formula & space group & system & method & remark & result & observed \\
\hline
SnCdAg$_{2}$Se$_{3}$S & Cm & - & r²SCAN & - & calculated min. direct gap 0.25 eV & - \\
NiLa$_{2}$ & C2/m & (10-1) surface & r²SCAN & - & workfunction 2.52 eV & - \\
AgMgGaTe3 & C222 & - & r2SCAN+rVV10 & - & magnetic moment per atom 0.00 μ_B/atom & - \\
CdCu$_{2}$GeSeS$_{3}$ & Cm & - & the study of doping limits (r2SCAN, against HSE06's band edges) & - & n-type doping limit below the CBM 0.47 eV; Fermi-level limit for hole doping, measured upward from the top of the valence band 0.24 eV; larger of the n-type and p-type doping limits 0.47 eV & - \\
Hf$_{16}$FeZn$_{15}$O$_{48}$ & P1 & - & r²SCAN & the magnetic order is undecided & largest atomic magnetic moment 3.32 μ_B; μ$_{0M}$ 0.05 T; magnetic energy difference ΔE = E$_{other}$ − E$_{FM}$ (lowest-energy other order) 0.0 meV per magnetic atom & - \\
Zr2Ti3Os & R-3m & - & r²SCAN & - & shear modulus 52 GPa; modulus of elasticity in tension 140 GPa & - \\
Sr2Zn2As3 & C2/m & - & r²SCAN & another defect is cheaper & minimum anti-site pair energy 2.48 eV & - \\
ReTaSi & Pnma & - & r²SCAN & - & magnetic moment per atom 0.00 μ_B/atom & - \\
Ni(C2H3N)2Br2·4H2O & P21/c & - & r2SCAN+rVV10 & - & volumetric mass density 2.05 g/cm³; ΔE vs. competing phases 142 meV/atom; cohesive energy 3.99 eV per atom & - \\
Ti$_{2}$MnMgO$_{6}$ & R3 & - & HSE & - & V/N 10.5 Å^3/atom & - \\
Y2RhGa & Fm-3m & - & r²SCAN & - & magnetic moment per atom 0.00 μ_B/atom & - \\
Rh$_{4}$Zr$_{3}$Si$_{4}$ & Immm & - & r²SCAN & - & magnetic moment per atom 0.00 μ_B/atom & - \\
In$_{2}$MgTh & P4/mmm & - & r²SCAN & - & V/N 26.0 Å^3/atom & - \\
VMo4Si3 & I4/mcm & - & r²SCAN & - & V/N 13.9 Å^3/atom & - \\
IrMnO$_{4}$ & I4$_{1}$md & - & r2SCAN+rVV10 & - & magnetic moment per atom 0.00 μ_B/atom & - \\
Co$_{6}$Fe$_{3}$Mn$_{2}$Ge & Immm & - & r²SCAN & - & enthalpy of formation -0.23 eV per atom & - \\
FeMn$_{4}$Ge & C2/m & - & r²SCAN & - & weighted surface energy of the Wulff shape 1.607 J/m²; flatness of the equilibrium crystal shape 1.09; Wulff shape elongation 1.07; formation energy of a 5-nanometer particle 0.089 eV per atom & - \\
HfIrTe4 & Pmn21 & - & r2SCAN+D4 & - & V/N 28.0 Å^3/atom & - \\
stannite ZnCu$_{2}$GeS$_{4}$ & I-42m & (001) surface & r2SCAN+rVV10 & - & electron affinity (semilocal DFT) 3.87 eV; E$_{vac}$ − E$_{VBM}$ (semilocal DFT) 4.82 eV & - \\
NbCuO$_{3}$ & C2/m & (110) surface & HSE06, as a correction to r2SCAN+rVV10 & - & ionization energy (HSE06) 7.09 eV; hybrid-functional (HSE06) electron affinity at the most stable facet 4.84 eV & - \\
In$_{2}$BaSb$_{4}$ & Pnma & - & r2SCAN+rVV10 & - & volumetric mass density 6.22 g/cm³; ΔE vs. competing phases 1 meV/atom; cohesive energy 3.17 eV per atom & density 6.327 g/cm³ (orthorhombic, calculated from lattice parameters) \\
TaRuO$_{4}$ & I4$_{1}$md & (110) surface & r²SCAN & - & workfunction 6.28 eV & - \\
SrMgP2O7 & P21/c & - & r²SCAN & - & shear modulus 43 GPa; modulus of elasticity in tension 106 GPa & - \\
Nb$_{2}$P$_{4}$O$_{15}$ & P2$_{1}$ & (100) surface & r²SCAN & perhaps lowered by a distortion & surface energy 0.75 J/m² & - \\